Relaxed structures from a DFT study of Cl substituting for Si at the coincidence interface of B20 CoSi(001) with Ru(0001)

They can include metastable forms and reference structures, such as a clean host or a free molecule. Learned potentials proposed many of the starting structures, and made any amorphous part.

A periodic cell (ClCo60Ru60Si59), relaxed in r2SCAN with the first 35 atoms held:
180
Lattice="8.7644 4.3822 0 -4.3822 8.7644 0 -0.4454 -0.5317 22.0139" pbc="T T T"
Ru 6.152 5.039 18.235
Ru -1.704 7.624 18.247
Ru 2.967 8.652 18.239
Ru 4.85 10.353 18.237
Ru 2.068 1.656 18.336
Ru 1.381 4.234 18.259
Ru 0.808 6.862 18.334
Ru 5.459 7.745 18.303
Ru 2.334 11.246 18.254
Ru 4.05 3.344 18.369
Ru -1.215 5.095 18.37
Ru 0.221 9.456 18.442
Ru -0.606 2.473 18.492
Ru -0.081 -0.174 18.567
Ru 3.491 5.972 18.563
Si 1.518 5.778 20.31
Si -2.846 5.906 20.283
Si 5.727 5.969 20.322
Co 2.265 7.986 20.345
Si 1.44 10.272 20.301
Co 2.367 3.61 20.377
Co -2.054 3.701 20.404
Co 6.685 3.731 20.366
Co -2.191 8.228 20.38
Si 1.256 1.531 20.461
Si 0.102 3.701 20.8
Si 4.454 8.05 20.829
Si 0.047 8.065 20.764
Si 4.497 3.641 21.019
Co -0.761 5.935 21.112
Si -4.341 8.024 21.062
Co 3.595 10.253 21.07
Co -0.853 1.538 21.203
Co 3.602 5.895 21.247
Co -0.76 10.262 21.161
Co 1.826 5.446 0.415
Co -2.563 5.504 0.396
Co 6.203 5.494 0.446
Co 1.831 9.841 0.39
Co 1.807 1.115 0.494
Si 2.718 3.318 0.506
Si -1.69 3.366 0.501
Si -1.669 7.736 0.455
Si 2.691 7.701 0.488
Si 2.716 12.094 0.464
Si -0.307 5.529 1.232
Si 4.079 9.904 1.223
Si -0.326 1.163 1.288
Co 4.967 3.275 1.334
Si 4.086 5.524 1.303
Co -3.82 7.667 1.325
Co 0.568 7.661 1.335
Si -0.294 9.893 1.252
Co 0.573 3.296 1.369
Co 4.961 7.681 1.364
Co -1.617 4.234 2.62
Co 2.769 4.217 2.622
Co 7.151 4.213 2.603
Si 1.888 6.35 2.648
Si -2.483 6.365 2.64
Co -1.613 8.595 2.61
Co 2.765 8.602 2.596
Si 1.9 10.736 2.632
Si 1.896 1.982 2.678
Si 6.28 6.368 2.668
Co -0.348 2.04 3.533
Co 4.043 2.032 3.515
Si 0.528 4.18 3.481
Si 4.923 4.167 3.47
Co -0.348 6.412 3.521
Co 4.04 6.406 3.524
Si -3.846 8.563 3.463
Si 0.527 8.556 3.457
Si 4.908 8.565 3.474
Co 4.04 10.81 3.485
Co 1.865 1.115 4.798
Co -2.536 5.501 4.805
Co 1.862 5.499 4.799
Co 6.251 5.497 4.794
Si 2.712 7.738 4.797
Co 1.846 9.899 4.769
Si 2.736 12.131 4.838
Si -1.654 3.365 4.872
Si 2.74 3.356 4.855
Si -1.645 7.742 4.853
Si 4.11 5.522 5.645
Si 4.093 10.003 5.601
Si -0.263 1.182 5.664
Co 0.62 3.303 5.722
Co 4.973 3.317 5.709
Si -0.268 5.568 5.657
Co -3.781 7.718 5.721
Co 0.612 7.697 5.696
Co 4.958 7.671 5.718
Si -0.269 9.941 5.657
Co 2.78 8.68 6.87
Co 2.819 4.228 7.004
Co 7.209 4.245 6.966
Co -1.494 4.251 6.98
Co -1.559 8.634 6.978
Si 1.935 10.812 7.043
Si 1.949 1.998 7.066
Si 6.357 6.32 7.058
Si -2.462 6.392 7.055
Si 1.928 6.387 7.083
Si 0.597 4.232 7.838
Si 0.604 8.581 7.821
Co 4.072 2.027 7.904
Co -0.271 2.063 7.91
Si 4.991 4.149 7.895
Co 4.096 6.299 7.852
Co -0.301 6.466 7.865
Cl 4.602 8.347 7.869
Si -3.803 8.619 7.86
Co 4.028 10.928 7.921
Co 1.95 9.889 9.138
Co 1.995 1.115 9.233
Co 1.914 5.501 9.191
Co -2.442 5.559 9.151
Si -1.57 3.391 9.265
Co 6.33 5.438 9.283
Si 2.739 3.339 9.402
Si -1.537 7.736 9.452
Si 2.78 12.097 9.7
Co 0.712 7.644 9.92
Co 4.906 3.2 10.009
Co 0.572 3.467 10.024
Si 4.098 5.531 10.003
Si -0.384 5.561 9.964
Co 5.074 7.662 9.952
Co -3.674 7.769 9.951
Si -0.15 9.753 10.02
Si -0.115 1.216 10.06
Si 2.861 8.052 10.109
Si 4.241 10.072 10.102
Ru 2.951 4.397 11.749
Ru -1.744 3.572 11.812
Ru -2.311 6.235 11.879
Ru 1.775 9.684 11.876
Ru 3.46 1.848 12.039
Ru -2.899 8.832 12.032
Ru 3.792 11.501 12.031
Ru 0.399 5.291 12.087
Ru 7.559 5.33 12.08
Ru 5.074 6.199 12.073
Ru 2.306 6.99 12.089
Ru -0.316 7.957 12.075
Ru 4.414 8.777 12.086
Ru 0.924 2.617 12.163
Ru 5.646 3.617 12.153
Ru -0.035 -0.173 14.136
Ru -0.661 2.447 14.116
Ru 4.023 3.329 14.118
Ru -1.248 5.035 14.062
Ru 3.461 5.906 14.14
Ru -1.842 7.675 14.116
Ru 2.841 8.542 14.099
Ru 0.226 9.461 14.073
Ru 4.917 10.34 14.096
Ru 2.288 11.159 14.127
Ru 2.024 1.538 14.232
Ru 1.458 4.159 14.179
Ru 6.091 5.075 14.249
Ru 0.789 6.83 14.156
Ru 5.541 7.676 14.162
Ru 3.606 1.847 16.247
Ru 5.585 3.563 16.22
Ru 0.305 5.362 16.209
Ru -2.273 6.192 16.204
Ru -0.246 8.006 16.198
Ru 4.438 8.854 16.168
Ru 1.785 9.698 16.213
Ru 3.845 11.526 16.191
Ru 0.893 2.714 16.276
Ru -1.691 3.591 16.266
Ru 3.001 4.486 16.275
Ru 7.725 5.369 16.277
Ru 4.977 6.242 16.264
Ru 2.4 7.085 16.271
Ru -2.867 8.819 16.285

A periodic cell (ClCo60Ru60Si59), relaxed in r2SCAN with the first 35 atoms held:
180
Lattice="8.7644 4.3822 0 -4.3822 8.7644 0 -0.4454 -0.5317 22.0139" pbc="T T T"
Ru 6.152 5.039 18.235
Ru -1.704 7.624 18.247
Ru 2.967 8.652 18.239
Ru 4.85 10.353 18.237
Ru 2.068 1.656 18.336
Ru 1.381 4.234 18.259
Ru 0.808 6.862 18.334
Ru 5.459 7.745 18.303
Ru 2.334 11.246 18.254
Ru 4.05 3.344 18.369
Ru -1.215 5.095 18.37
Ru 0.221 9.456 18.442
Ru -0.606 2.473 18.492
Ru -0.081 -0.174 18.567
Ru 3.491 5.972 18.563
Si 1.518 5.778 20.31
Si -2.846 5.906 20.283
Si 5.727 5.969 20.322
Co 2.265 7.986 20.345
Si 1.44 10.272 20.301
Co 2.367 3.61 20.377
Co -2.054 3.701 20.404
Co 6.685 3.731 20.366
Co -2.191 8.228 20.38
Si 1.256 1.531 20.461
Si 0.102 3.701 20.8
Si 4.454 8.05 20.829
Si 0.047 8.065 20.764
Si 4.497 3.641 21.019
Co -0.761 5.935 21.112
Si -4.341 8.024 21.062
Co 3.595 10.253 21.07
Co -0.853 1.538 21.203
Co 3.602 5.895 21.247
Co -0.76 10.262 21.161
Co 1.803 5.443 0.415
Co -2.589 5.5 0.396
Co 6.179 5.492 0.448
Co 1.807 9.838 0.392
Co 1.782 1.113 0.494
Si 2.695 3.313 0.505
Si -1.694 7.729 0.454
Si 2.665 7.694 0.486
Si 7.047 7.74 0.497
Si 2.691 12.086 0.464
Si -0.337 5.525 1.231
Si 4.046 9.897 1.229
Si -0.358 1.155 1.289
Co 4.939 3.269 1.336
Si 4.053 5.518 1.305
Co -3.852 7.66 1.325
Co 0.539 7.658 1.332
Si -0.323 9.887 1.254
Co 0.542 3.292 1.362
Co 4.929 7.675 1.36
Co -1.665 4.23 2.608
Co 2.719 4.212 2.619
Co 7.099 4.206 2.603
Si -2.533 6.358 2.64
Co -1.66 8.591 2.604
Co 2.716 8.597 2.596
Si 1.851 10.724 2.647
Si 1.847 1.975 2.678
Si 1.84 6.346 2.654
Si 6.228 6.358 2.67
Co -0.403 2.03 3.53
Co 3.988 2.023 3.52
Si 0.469 4.171 3.476
Si 4.861 4.158 3.472
Co -0.401 6.407 3.514
Co 3.979 6.405 3.527
Si -3.906 8.548 3.462
Si 0.477 8.548 3.461
Si 4.851 8.555 3.471
Co 3.984 10.79 3.506
Co 1.785 1.11 4.795
Si -1.728 3.35 4.847
Co -2.597 5.497 4.787
Co 1.782 5.491 4.8
Co 6.16 5.495 4.793
Si -1.72 7.736 4.836
Si 2.66 7.732 4.834
Co 1.789 9.877 4.79
Si 2.66 12.113 4.837
Si 2.66 3.347 4.852
Si -0.348 1.169 5.667
Co 0.514 3.304 5.719
Co 4.896 3.307 5.708
Si 4.027 5.541 5.665
Si -0.363 5.553 5.655
Co -3.859 7.703 5.696
Co 0.522 7.685 5.695
Co 4.903 7.676 5.71
Si -0.341 9.932 5.661
Si 4.035 9.94 5.653
Co 7.088 4.251 6.924
Co 2.721 8.614 6.943
Co -1.679 4.23 6.97
Co 2.701 4.231 6.983
Si -2.556 6.399 7.035
Co -1.663 8.627 6.952
Si 1.835 1.977 7.052
Si 1.833 6.387 7.052
Si 6.218 6.358 7.079
Si 1.865 10.793 7.062
Si 0.453 4.225 7.821
Si 0.472 8.556 7.821
Si 4.834 8.573 7.827
Co 3.994 10.791 7.848
Co -0.395 2.038 7.93
Co 3.97 2.019 7.896
Si 4.831 4.176 7.855
Co -0.442 6.446 7.868
Co 3.974 6.424 7.883
Si -3.96 8.563 7.87
Co -2.615 5.489 9.117
Co 1.837 9.806 9.114
Co 1.906 1.052 9.182
Co 1.788 5.519 9.159
Si -1.724 3.344 9.277
Si 2.578 3.36 9.302
Co 6.097 5.501 9.257
Si 2.738 7.762 9.337
Si -1.649 7.694 9.577
Co 0.608 7.59 9.943
Co -3.778 7.686 9.942
Co 4.616 3.251 10.041
Co 0.464 3.473 9.989
Cl 6.739 3.566 10.046
Si -0.537 5.51 9.975
Co 4.931 7.704 10.007
Si -0.249 9.734 10.018
Si 3.998 9.919 10.024
Si -0.093 1.295 10.104
Si 3.923 5.593 10.054
Ru -1.672 3.576 11.809
Ru 3.003 4.398 11.889
Ru -2.276 6.244 11.862
Ru 2.425 7.093 11.885
Ru 1.864 9.682 11.934
Ru 0.476 5.321 12.03
Ru -2.848 8.857 11.969
Ru 3.525 1.86 12.075
Ru 7.615 5.351 12.12
Ru 5.124 6.2 12.07
Ru -0.253 8.003 12.091
Ru 4.483 8.828 12.121
Ru 3.894 11.427 12.098
Ru 0.966 2.652 12.153
Ru 5.684 3.584 12.209
Ru -1.193 5.051 14.046
Ru -0.001 -0.169 14.139
Ru -0.631 2.456 14.119
Ru 3.467 5.931 14.087
Ru 0.871 6.831 14.105
Ru -1.805 7.683 14.099
Ru 2.884 8.533 14.073
Ru 0.264 9.478 14.096
Ru 4.965 10.353 14.12
Ru 2.046 1.538 14.224
Ru 4.032 3.336 14.152
Ru 1.476 4.182 14.167
Ru 5.578 7.679 14.163
Ru 2.336 11.153 14.154
Ru 6.117 5.081 14.25
Ru 5.599 3.564 16.224
Ru 0.329 5.374 16.201
Ru -2.246 6.195 16.2
Ru -0.215 7.997 16.181
Ru 4.456 8.855 16.168
Ru 1.808 9.694 16.218
Ru 3.87 11.537 16.207
Ru 3.616 1.848 16.255
Ru 0.91 2.717 16.273
Ru -1.668 3.598 16.266
Ru 3.014 4.505 16.282
Ru 7.739 5.374 16.284
Ru 4.985 6.247 16.258
Ru 2.418 7.088 16.258
Ru -2.842 8.822 16.277

A slab (ClCo60Ru60Si59, net moment 4.9 μB), relaxed in r2SCAN with the first 35 atoms held:
180
Lattice="8.7644 4.3822 0 -4.3822 8.7644 0 0 0 33.05" pbc="T T F"
Ru 1.381 4.234 12.715
Ru 6.152 5.039 12.69
Ru -1.704 7.624 12.703
Ru 2.967 8.652 12.695
Ru 4.85 10.353 12.693
Ru 2.334 11.246 12.71
Ru 2.068 1.656 12.791
Ru 4.05 3.344 12.825
Ru -1.215 5.095 12.826
Ru 0.808 6.862 12.789
Ru 5.459 7.745 12.759
Ru -0.606 2.473 12.948
Ru 0.221 9.456 12.897
Ru 3.491 5.972 13.019
Ru 4.301 12.973 13.023
Si -2.846 5.906 14.739
Co 2.367 3.61 14.833
Co 6.685 3.731 14.821
Si 1.518 5.778 14.766
Si 5.727 5.969 14.778
Co 2.265 7.986 14.801
Co -2.191 8.228 14.836
Si 1.44 10.272 14.757
Si 1.256 1.531 14.917
Co 6.71 8.083 14.86
Si 0.047 8.065 15.22
Si 0.102 3.701 15.255
Si 4.454 8.05 15.285
Si 4.497 3.641 15.475
Co 3.595 10.253 15.525
Si 4.423 12.406 15.517
Co -0.761 5.935 15.567
Co -0.76 10.262 15.617
Co 3.602 5.895 15.703
Co 7.911 5.92 15.659
Ru 3.559 1.848 6.515
Ru 0.938 2.722 6.538
Ru -1.685 3.59 6.514
Ru 5.607 3.609 6.527
Ru 2.986 4.474 6.525
Ru 0.352 5.345 6.526
Ru 7.66 5.352 6.518
Ru -2.261 6.231 6.516
Ru 5.024 6.222 6.523
Ru 2.401 7.101 6.514
Ru -0.224 7.974 6.512
Ru -2.86 8.869 6.523
Ru 4.44 8.851 6.514
Ru 1.824 9.735 6.506
Ru 3.861 11.489 6.497
Ru 0.264 9.476 8.542
Ru 4.935 10.357 8.539
Ru 2.021 1.569 8.588
Ru -0.616 2.452 8.569
Ru 4.048 3.336 8.559
Ru 1.441 4.206 8.585
Ru -1.198 5.064 8.564
Ru 6.119 5.086 8.575
Ru 3.47 5.956 8.578
Ru 0.857 6.834 8.563
Ru -1.781 7.71 8.556
Ru 5.536 7.702 8.555
Ru 2.885 8.577 8.551
Ru 2.316 11.213 8.555
Ru 4.366 12.985 8.56
Ru 5.598 3.591 10.648
Ru -0.217 8.007 10.644
Ru 4.456 8.858 10.617
Ru 3.861 11.544 10.65
Ru 3.6 1.861 10.687
Ru 0.913 2.722 10.715
Ru -1.683 3.592 10.719
Ru 3.012 4.502 10.732
Ru 0.328 5.379 10.673
Ru 7.723 5.372 10.716
Ru -2.267 6.214 10.656
Ru 5.006 6.242 10.69
Ru 2.413 7.102 10.719
Ru -2.85 8.847 10.721
Ru 1.802 9.728 10.663
Co 1.347 4.913 16.892
Co 5.728 4.954 16.926
Si -2.148 7.191 16.927
Co 1.346 9.296 16.875
Co 5.714 9.344 16.876
Si 2.246 11.55 16.941
Si 2.247 2.777 16.978
Si 2.222 7.156 16.966
Si 6.597 7.201 16.971
Co -3.053 9.342 16.972
Si -0.789 4.978 17.711
Si -0.778 9.353 17.742
Si 3.594 9.356 17.719
Co 0.101 2.739 17.845
Co 4.497 2.718 17.818
Si 3.605 4.976 17.788
Si 7.958 4.99 17.773
Co 0.094 7.103 17.826
Co 4.486 7.124 17.849
Co 4.466 11.49 17.806
Co 2.279 3.663 19.101
Co 6.653 3.656 19.091
Si 1.404 5.796 19.148
Co -2.093 8.037 19.088
Co 2.269 8.051 19.08
Co 6.656 8.062 19.088
Si 1.406 10.178 19.145
Si 5.785 10.189 19.13
Si 1.405 1.422 19.17
Si 5.785 5.804 19.166
Si 0.028 3.614 19.968
Si 4.423 3.609 19.97
Co 7.918 5.847 20.025
Co -0.843 5.856 19.999
Co 3.543 5.852 20.023
Si 0.037 7.998 19.966
Si 4.413 8.003 19.964
Co -0.833 10.24 20.023
Co 3.543 10.237 20.006
Si 4.42 12.373 19.956
Si 2.222 2.793 21.343
Co 1.347 4.937 21.29
Co 5.731 4.918 21.312
Si -2.149 7.173 21.338
Si 2.221 7.175 21.339
Si 6.607 7.172 21.346
Co -3.03 9.306 21.297
Co 1.356 9.322 21.294
Co 5.743 9.317 21.284
Si 2.229 11.555 21.348
Si -0.788 4.984 22.149
Si 3.6 9.366 22.14
Co 0.076 2.742 22.208
Si 3.594 4.997 22.164
Si 7.978 4.98 22.162
Co 0.08 7.13 22.206
Co 4.472 7.137 22.206
Si -0.778 9.371 22.155
Co 4.473 11.512 22.208
Co 4.474 2.755 22.253
Co 2.289 3.671 23.472
Co 6.666 3.683 23.505
Co 6.669 8.046 23.493
Co -2.089 8.068 23.483
Co 2.283 8.057 23.474
Si 5.782 10.188 23.544
Si 1.4 1.436 23.555
Si 1.394 5.811 23.552
Si 5.758 5.809 23.591
Si 1.406 10.196 23.559
Si 0.022 3.603 24.355
Si 4.364 3.668 24.426
Co -0.872 5.847 24.372
Co 7.914 5.822 24.396
Co 3.535 5.851 24.366
Si 0.04 7.982 24.367
Si 4.407 7.982 24.358
Co -0.841 10.241 24.394
Co 3.549 10.212 24.368
Si 4.424 12.372 24.367
Co 1.333 4.867 25.605
Co -2.976 9.282 25.647
Co 5.797 4.895 25.721
Co 1.398 9.284 25.66
Co 5.761 9.28 25.651
Si 2.248 7.106 25.834
Si 2.249 2.769 25.871
Si -2.109 7.13 25.923
Si 6.683 7.185 25.875
Si 2.294 11.48 25.876
Co 0.072 2.696 26.498
Co 4.484 7.036 26.487
Co 0.075 7.082 26.492
Si 3.625 9.292 26.544
Co 4.467 11.458 26.498
Co 4.476 2.7 26.556
Si -0.748 4.918 26.556
Si 8.056 4.905 26.57
Si -0.751 9.288 26.553
Cl 4.616 4.773 27.681

A slab (ClCo60Ru60Si59, net moment 4.1 μB), relaxed in r2SCAN with the first 35 atoms held:
180
Lattice="8.7644 4.3822 0 -4.3822 8.7644 0 0 0 33.05" pbc="T T F"
Ru 1.381 4.234 12.715
Ru 6.152 5.039 12.69
Ru -1.704 7.624 12.703
Ru 2.967 8.652 12.695
Ru 4.85 10.353 12.693
Ru 2.334 11.246 12.71
Ru 2.068 1.656 12.791
Ru 4.05 3.344 12.825
Ru -1.215 5.095 12.826
Ru 0.808 6.862 12.789
Ru 5.459 7.745 12.759
Ru -0.606 2.473 12.948
Ru 0.221 9.456 12.897
Ru 3.491 5.972 13.019
Ru 4.301 12.973 13.023
Si -2.846 5.906 14.739
Co 2.367 3.61 14.833
Co 6.685 3.731 14.821
Si 1.518 5.778 14.766
Si 5.727 5.969 14.778
Co 2.265 7.986 14.801
Co -2.191 8.228 14.836
Si 1.44 10.272 14.757
Si 1.256 1.531 14.917
Co 6.71 8.083 14.86
Si 0.047 8.065 15.22
Si 0.102 3.701 15.255
Si 4.454 8.05 15.285
Si 4.497 3.641 15.475
Co 3.595 10.253 15.525
Si 4.423 12.406 15.517
Co -0.761 5.935 15.567
Co -0.76 10.262 15.617
Co 3.602 5.895 15.703
Co 7.911 5.92 15.659
Ru 3.56 1.848 6.515
Ru 0.938 2.722 6.538
Ru -1.685 3.59 6.514
Ru 5.607 3.609 6.527
Ru 2.986 4.474 6.525
Ru 0.352 5.345 6.526
Ru 7.66 5.352 6.518
Ru -2.261 6.231 6.516
Ru 5.024 6.222 6.523
Ru 2.401 7.101 6.514
Ru -0.224 7.974 6.513
Ru -2.86 8.87 6.523
Ru 4.44 8.851 6.514
Ru 1.824 9.736 6.506
Ru 3.861 11.489 6.497
Ru 0.264 9.476 8.542
Ru 4.935 10.357 8.539
Ru 2.021 1.57 8.588
Ru -0.616 2.453 8.569
Ru 4.048 3.336 8.559
Ru 1.441 4.206 8.585
Ru -1.198 5.064 8.564
Ru 6.119 5.086 8.575
Ru 3.47 5.956 8.578
Ru 0.857 6.834 8.563
Ru -1.781 7.71 8.556
Ru 5.536 7.702 8.555
Ru 2.885 8.577 8.551
Ru 2.316 11.214 8.555
Ru 4.366 12.985 8.56
Ru 5.598 3.591 10.648
Ru -0.217 8.007 10.644
Ru 4.456 8.858 10.617
Ru 3.862 11.544 10.65
Ru 3.6 1.861 10.687
Ru 0.913 2.722 10.715
Ru -1.683 3.592 10.719
Ru 3.012 4.502 10.732
Ru 0.328 5.379 10.673
Ru 7.723 5.372 10.716
Ru -2.267 6.214 10.656
Ru 5.006 6.242 10.69
Ru 2.413 7.102 10.719
Ru -2.85 8.847 10.721
Ru 1.802 9.728 10.663
Co 1.346 4.913 16.891
Co 5.729 4.954 16.925
Si -2.147 7.191 16.928
Co 1.346 9.296 16.875
Co 5.715 9.343 16.876
Si 2.247 11.55 16.941
Si 2.247 2.776 16.978
Si 2.222 7.156 16.966
Si 6.598 7.201 16.971
Co -3.052 9.341 16.971
Si -0.79 4.977 17.711
Si -0.778 9.352 17.742
Si 3.594 9.357 17.719
Co 0.102 2.739 17.843
Co 4.498 2.718 17.816
Si 3.606 4.976 17.787
Si 7.959 4.989 17.773
Co 0.093 7.102 17.827
Co 4.487 7.124 17.849
Co 4.468 11.489 17.807
Co 2.278 3.663 19.099
Co 6.654 3.656 19.089
Si 1.406 5.796 19.146
Co -2.094 8.036 19.09
Co 2.271 8.05 19.079
Co 6.658 8.062 19.09
Si 1.407 10.178 19.144
Si 5.785 10.187 19.133
Si 1.404 1.42 19.171
Si 5.788 5.805 19.165
Si 0.03 3.611 19.967
Si 4.421 3.606 19.966
Co 7.92 5.847 20.027
Co -0.846 5.853 20.004
Co 3.546 5.854 20.024
Si 0.036 7.996 19.964
Si 4.414 8.004 19.964
Co -0.835 10.236 20.021
Co 3.546 10.238 20.008
Si 4.418 12.373 19.957
Si 2.218 2.786 21.342
Co 1.346 4.935 21.288
Co 5.734 4.918 21.307
Si -2.155 7.171 21.339
Si 2.226 7.18 21.335
Co -3.041 9.304 21.3
Co 1.351 9.322 21.293
Co 5.741 9.31 21.294
Si 2.227 11.556 21.346
Si 6.618 7.175 21.351
Si 3.595 9.376 22.149
Co 0.083 2.742 22.213
Co 4.468 2.755 22.233
Si -0.779 4.982 22.158
Si 3.602 4.996 22.16
Si 7.982 4.985 22.177
Co 0.085 7.126 22.197
Co 4.483 7.146 22.209
Si -0.79 9.367 22.156
Co 4.468 11.513 22.217
Co 2.287 3.674 23.448
Co 6.646 3.676 23.5
Si 1.405 5.819 23.538
Co -2.108 8.05 23.47
Co 2.292 8.065 23.471
Co 6.689 8.059 23.5
Si 1.406 1.462 23.612
Si 5.776 5.812 23.565
Si 1.389 10.198 23.557
Si 5.78 10.194 23.558
Co 3.538 5.886 24.349
Si 0.043 7.987 24.33
Si 0.096 3.607 24.394
Si 4.318 3.596 24.44
Co 7.914 5.845 24.406
Co -0.857 5.851 24.377
Si 4.421 8.017 24.359
Co -0.85 10.201 24.354
Co 3.518 10.234 24.384
Si 4.396 12.366 24.37
Co 1.411 5.011 25.626
Co 1.382 9.296 25.649
Co 5.732 4.911 25.66
Co -3.021 9.205 25.657
Co 5.785 9.291 25.66
Si 2.288 7.183 25.93
Si -2.141 7.098 25.962
Si 6.708 7.156 25.954
Si 2.17 11.51 25.971
Si -0.77 9.218 26.414
Co 0.168 2.711 26.506
Si -0.703 4.914 26.528
Si 7.942 4.868 26.527
Si 3.578 5.009 26.502
Co 0.076 7.089 26.477
Co 4.493 7.123 26.471
Si 3.615 9.295 26.538
Co 4.399 11.452 26.511
Co 4.286 2.714 26.553
Cl 2.061 2.286 27.794

A slab (ClCo60Ru60Si59, net moment 4.4 μB), relaxed in r2SCAN with the first 35 atoms held:
180
Lattice="8.7644 4.3822 0 -4.3822 8.7644 0 0 0 33.05" pbc="T T F"
Ru 1.381 4.234 12.715
Ru 6.152 5.039 12.69
Ru -1.704 7.624 12.703
Ru 2.967 8.652 12.695
Ru 4.85 10.353 12.693
Ru 2.334 11.246 12.71
Ru 2.068 1.656 12.791
Ru 4.05 3.344 12.825
Ru -1.215 5.095 12.826
Ru 0.808 6.862 12.789
Ru 5.459 7.745 12.759
Ru -0.606 2.473 12.948
Ru 0.221 9.456 12.897
Ru 3.491 5.972 13.019
Ru 4.301 12.973 13.023
Si -2.846 5.906 14.739
Co 2.367 3.61 14.833
Co 6.685 3.731 14.821
Si 1.518 5.778 14.766
Si 5.727 5.969 14.778
Co 2.265 7.986 14.801
Co -2.191 8.228 14.836
Si 1.44 10.272 14.757
Si 1.256 1.531 14.917
Co 6.71 8.083 14.86
Si 0.047 8.065 15.22
Si 0.102 3.701 15.255
Si 4.454 8.05 15.285
Si 4.497 3.641 15.475
Co 3.595 10.253 15.525
Si 4.423 12.406 15.517
Co -0.761 5.935 15.567
Co -0.76 10.262 15.617
Co 3.602 5.895 15.703
Co 7.911 5.92 15.659
Cl 2.481 3.01 4.587
Ru 3.55 1.851 6.501
Ru 0.949 2.718 6.528
Ru -1.702 3.59 6.514
Ru 5.657 3.613 6.529
Ru 2.989 4.479 6.511
Ru 7.647 5.343 6.52
Ru 0.314 5.377 6.528
Ru -2.258 6.224 6.52
Ru 5.037 6.227 6.529
Ru 2.394 7.113 6.521
Ru -0.221 7.96 6.514
Ru -2.875 8.825 6.532
Ru 4.44 8.853 6.517
Ru 1.836 9.724 6.505
Ru 3.851 11.488 6.501
Ru 2.878 8.578 8.549
Ru 0.268 9.468 8.537
Ru 4.933 10.352 8.546
Ru 2.022 1.559 8.59
Ru -0.624 2.45 8.566
Ru 4.058 3.335 8.555
Ru 1.434 4.212 8.585
Ru -1.197 5.059 8.568
Ru 6.123 5.083 8.573
Ru 3.476 5.963 8.575
Ru 0.853 6.833 8.561
Ru -1.782 7.708 8.559
Ru 5.542 7.699 8.554
Ru 2.313 11.209 8.558
Ru 4.366 12.986 8.562
Ru 5.594 3.593 10.648
Ru -0.217 8.01 10.647
Ru 4.454 8.853 10.62
Ru 3.603 1.861 10.679
Ru 0.912 2.721 10.708
Ru -1.681 3.59 10.724
Ru 3.012 4.503 10.723
Ru 0.329 5.378 10.673
Ru 7.726 5.373 10.719
Ru -2.267 6.213 10.66
Ru 5.006 6.24 10.694
Ru 2.41 7.1 10.723
Ru -2.853 8.847 10.721
Ru 1.798 9.728 10.668
Ru 3.86 11.543 10.652
Co 1.346 4.914 16.891
Co 5.729 4.954 16.925
Si -2.147 7.191 16.928
Co 1.346 9.296 16.875
Co 5.713 9.343 16.877
Si 2.246 11.55 16.941
Si 2.248 2.777 16.977
Si 2.221 7.157 16.966
Si 6.598 7.201 16.971
Co -3.052 9.342 16.971
Si -0.79 4.978 17.71
Si -0.778 9.352 17.743
Si 3.593 9.357 17.721
Co 0.102 2.739 17.842
Co 4.498 2.718 17.816
Si 3.606 4.977 17.787
Si 7.959 4.989 17.772
Co 0.093 7.103 17.828
Co 4.486 7.125 17.849
Co 4.468 11.489 17.807
Co 2.279 3.664 19.098
Co 6.654 3.654 19.089
Si 1.406 5.798 19.147
Co -2.093 8.036 19.091
Co 2.269 8.051 19.082
Co 6.656 8.063 19.088
Si 1.405 10.177 19.147
Si 5.784 10.188 19.134
Si 1.405 1.421 19.169
Si 5.786 5.804 19.163
Si 0.03 3.614 19.962
Si 4.421 3.607 19.965
Co 7.919 5.847 20.023
Co -0.847 5.858 20.003
Co 3.544 5.858 20.025
Si 0.036 7.998 19.97
Si 4.412 8.004 19.965
Co -0.833 10.236 20.023
Co 3.545 10.235 20.01
Si 4.419 12.372 19.957
Si 2.221 2.79 21.337
Co 1.344 4.94 21.286
Co 5.731 4.917 21.303
Si -2.154 7.174 21.343
Si 2.222 7.181 21.344
Si 6.614 7.173 21.344
Co -3.037 9.306 21.296
Co 1.349 9.322 21.3
Co 5.737 9.31 21.294
Si 2.227 11.553 21.346
Si -0.783 4.989 22.149
Co 0.084 2.742 22.197
Co 4.47 2.757 22.233
Si 3.599 4.998 22.161
Si 7.983 4.98 22.166
Co 0.082 7.133 22.213
Co 4.479 7.142 22.216
Si -0.79 9.373 22.167
Si 3.592 9.372 22.155
Co 4.469 11.509 22.213
Co 2.286 3.68 23.442
Co 6.65 3.675 23.494
Co -2.106 8.054 23.475
Co 2.286 8.063 23.487
Co 6.683 8.059 23.487
Si 1.402 1.461 23.606
Si 1.404 5.823 23.557
Si 5.776 5.806 23.56
Si 1.382 10.197 23.573
Si 5.781 10.198 23.563
Si 0.082 3.635 24.33
Si 4.336 3.616 24.42
Co -0.848 5.84 24.371
Co 7.913 5.849 24.375
Co 3.535 5.874 24.375
Si 0.02 7.997 24.367
Si 4.418 8.011 24.367
Co -0.861 10.216 24.372
Co 3.521 10.226 24.384
Si 4.4 12.37 24.366
Co 1.416 4.941 25.665
Co 5.77 4.927 25.667
Co -3.027 9.225 25.663
Co 1.369 9.294 25.666
Co 5.799 9.28 25.662
Si -2.124 7.115 25.949
Si 6.719 7.146 25.945
Si 2.288 7.171 25.956
Si 2.201 11.516 25.962
Co 0.255 2.718 26.389
Co 4.365 2.712 26.488
Si -0.704 4.925 26.547
Si 7.994 4.891 26.527
Si 3.615 4.971 26.547
Co 0.077 7.1 26.488
Co 4.498 7.113 26.477
Si -0.813 9.281 26.494
Si 3.628 9.292 26.539
Co 4.418 11.449 26.497
